1. InSbSe4 (P2/m), temperature: 300: Boltzmann equation in r2SCAN+rVV10 mean phonon Γ/ω at room temperature (r2SCAN BTE) 1.99 %, relative coherence contribution to the lattice thermal conductivity at room temperature (BTE, r2SCAN) 2.32 %
2. ordered Hg0.8Zn0.2Te (R3m): Boltzmann equation in r2SCAN+rVV10 mean phonon Γ/ω at room temperature (r2SCAN BTE) 9.46 %
3. Ag2NiF6 (P21/c), temperature: 300: Boltzmann equation in r2SCAN mean phonon Γ/ω at room temperature (r2SCAN BTE) 5.68 %, relative coherence contribution to the lattice thermal conductivity at room temperature (BTE, r2SCAN) 29.16 %
4. TlICl4 (I4/mcm), temperature: 300: Boltzmann equation in r2SCAN mean phonon Γ/ω at room temperature (r2SCAN BTE) 12.11 %